| Formula | Space group | Case | Method | Volume [Å³/atom] |
|---|---|---|---|---|
| Ga<sub>6</sub>In<sub>2</sub>SSe<sub>7</sub> | P3m1 | biaxial ε<sub>∥</sub> = +1%, (0001) plane | r2SCAN+D3(BJ) | 25.7 |